First-principles data

At the a mean-field microkinetic model on r²SCAN+rVV10//rev-vdW-DF2 (worse than guessing on published processes) level, thermal ALD of TiSi2 on Si-terminated C54 TiSi2(111) using Ti(C6H6)2 followed by SiH4 (doses: 10 Pa for 2 s then 100 Pa for 10 s, with 5 s purges) (remark: this model missed its lab check; the model has no sink for the precursor's carbon, so any that stays limits growth; saturation is unsure, as dense layers rebuild the surface; no growth of TiSi2, with solid SiC favoured; that may be false, as this functional puts deposition too far uphill; the lack of growth may be false, as a ligand can't leave in the model) shows a net areal density of Si atoms added per cycle at 100 °C of 0.00 atoms/nm² and a net areal density of Ti atoms added per cycle at 100 °C of 0.00 atoms/nm². At the a mean-field microkinetic model on RPBE//rev-vdW-DF2 (worse than guessing on published processes) level, thermal ALD of WSi2 on Si-terminated tetragonal WSi2(112) using WOCl4, SiCl4 and H2 in sequence (doses: 10 Pa for 2 s then 100 Pa for 10 s then 100 Pa for 10 s, with 5 s purges) (remark: this model missed its lab check; some by-products' volatility is assumed; saturation is unsure, as dense layers rebuild the surface; no growth of WSi2, with solid SiO2 favoured; that may be false, as this functional puts deposition too far uphill; not yet steady) shows a net areal density of Si atoms added per cycle at 300 °C of -0.070 atoms/nm² and a net areal density of W atoms added per cycle at 300 °C of 0.026 atoms/nm². According to a mean-field microkinetic model on optB88-vdW//rev-vdW-DF2 (worse than guessing on published processes), thermal ALD of TaSi2 on Si-terminated TaSi2(10-12) from Ta(CH3O)5, then SiH3CH3 (doses: 10 Pa for 2 s then 100 Pa for 10 s, with 5 s purges) (remark: this model missed its lab check; growth from the precursor alone may be false; the model has no sink for the precursor's carbon, so any that stays limits growth; saturation is unsure, as dense layers rebuild the surface; no growth of TaSi2, with solid SiC favoured; that may be false, as this functional puts deposition too far uphill; not yet steady) has a net areal density of Si atoms added per cycle at 300 °C of 0.0078 atoms/nm², a net areal density of Ta atoms added per cycle at 300 °C of 0.00 atoms/nm², a net areal density of Si atoms added per cycle at 400 °C of 0.019 atoms/nm² and a net areal density of Ta atoms added per cycle at 400 °C of 0.0096 atoms/nm².